According to r2SCAN+rVV10, BCl3/β-Si3N4(0001) with 6.0 nm⁻² Si–H and 6.0 nm⁻² NH (molecular adsorption, coverage 0.67 nm⁻²) has a surface deformation energy of 0.84 eV, a deformation energy of the adsorbate of 1.90 eV, a ΔE_int of the deformed adsorbate and slab of -3.24 eV, a nonlocal dispersion contribution to the adsorption energy of -0.34 eV, a change in zero-point energy upon adsorption of 0.03 eV and a maximum adsorbate vibrational wavenumber (harmonic approximation) of 773 cm-1.
At the r2SCAN+rVV10 level, RuCp2 adsorbed on Si(100)-(2×1), with one Br on each dimer atom (molecular adsorption, coverage 0.85 nm⁻²) shows a surface deformation energy of 0.00 eV, a deformation energy of the adsorbate of 0.01 eV, a ΔE_int of the deformed adsorbate and slab of -0.63 eV and a nonlocal dispersion contribution to the adsorption energy of -0.41 eV.
At the r2SCAN+rVV10 level, hydroxylated monoclinic ZrO2(-111) with 2.3 terminal OH, 2.3 bridging OH and 2.3 H2O per nm², with MoO2Cl2 adsorbed (molecular adsorption, coverage 0.75 nm⁻²) (remark: a bond of the surface opens) shows a surface deformation energy of 1.68 eV, a deformation energy of the adsorbate of 2.25 eV, a ΔE_int of the deformed adsorbate and slab of -6.25 eV, a nonlocal dispersion contribution to the adsorption energy of -0.56 eV, a change in zero-point energy upon adsorption of 0.03 eV and a maximum adsorbate vibrational wavenumber (harmonic approximation) of 996 cm-1.
According to r2SCAN+rVV10, aniline adsorbed on Pt(111), with a quarter layer of O in fcc hollows (2×2) (molecular adsorption, coverage 0.94 nm⁻²) (remark: a bond of the surface opens) has a surface deformation energy of 5.01 eV, a deformation energy of the adsorbate of 6.94 eV, a ΔE_int of the deformed adsorbate and slab of -13.99 eV and a nonlocal dispersion contribution to the adsorption energy of -0.86 eV.